According to DFT-PBEsol, wurtzite ZnS with Mg on 4.17% of the cation sites (stress-free, one quasi-random Zn46Mg2S48 cell, uniform polarization reversal through the layered hexagonal structure) has a P_s along c (ΔP/2) of 64.0 μC/cm2.
According to DFT (LDA), wurtzite Zn0.67Mg0.33O:Al with 12.5% cation-site substitution and 6.25% of cation sites vacant for charge compensation (stress-free, one Zn23Mg16Al6O48 SQS, homogeneous ferroelectric reversal along the path through the layered-hexagonal nonpolar reference) has a P_s along c (ΔP/2) of 82.1 μC/cm2.